Computed values

compound  space group  case  theory  result
Ti4TaC4  C2/m  -  r²SCAN  enthalpy of formation -0.9 eV per atom
Hf6CN5  C2/m, No. 12  -  phonons alone in r²SCAN, at 300 K  electronic mean free path ℓ at T = 300 K calculated with r²SCAN 6.7 nm
La3InTe6  Cmc21  -  r²SCAN  shear elastic modulus 17 GPa; modulus of elasticity 44 GPa
HfTa2N  P4/nmm  -  r²SCAN  shear elastic modulus 84 GPa; modulus of elasticity 225 GPa
La2Al2Pb3  C2/m  -  r²SCAN  average volume per atom 29 A^3/atom
Nd6IrO12  R-3, No. 148  -  r²SCAN  average volume per atom 15 A^3/atom
CdMoO2(PO4)  P21/c  element: O, site: O3  BSE on r²SCAN  BSE core-exciton binding energy of the first O K-edge peak 2.7 eV; O K-edge linear dichroism 4.09 Mb
Ba2YCu2CoO7  Pmmm, No. 47  -  r²SCAN  average volume per atom 13 A^3/atom
Ti5Ru3  P4/mmm, No. 123  (0 0 1) surface  r²SCAN  surface energy 2.0 J/m²
monoclinic Cd3TeO6  -  -  r²SCAN  shear elastic modulus 52 GPa; modulus of elasticity 139 GPa
BeZnSi2As4  I-4, No. 82  -  HSE  average volume per atom 20 A^3/atom
Sc2NiIn8  P4/mmm, No. 123  -  r²SCAN  computed band gap 0.0 eV